Formula	Space group	Case	Theory	Thermopower of the undoped material at 900 K [uV/K]
BiSb<sub>3</sub>Te<sub>6</sub>	R3m, no. 160	temperature: 900, bands: hse06	Boltzmann transport at a constant relaxation time (r²SCAN's bands fitted to HSE06's, with spin-orbit coupling)	41